DFT results

Formula & Symmetry & Case & Theory & Remark & Quadrupolar coupling constant of ⁹¹Zr [MHz] \\
\hline
monoclinic ZrO2 & - & Ta at the Zr position (TaZr), charge 0, spin 1/2, about C1 symmetry, nucleus: Zr with 7 O at 2.05 to 2.28 Å, 3.44 Å from the atom with the most spin & PBEsol on HSE06 geometries & not checked against measurements & -21.8 \\
HfZrO4 & Pc & Sc on Hf's site next to Ti on Hf's site, polar orthorhombic phase, Hf and Zr in alternate (001) planes, charge 0, spin 1/2, about C1 symmetry, nucleus: Zr with 7 O at 2.02 to 2.29 Å, 2.28 Å from the atom with the most spin & DD-PBE0 on HSE06 geometries & not checked against measurements; a lower, rearranged state exists & -36.0 \\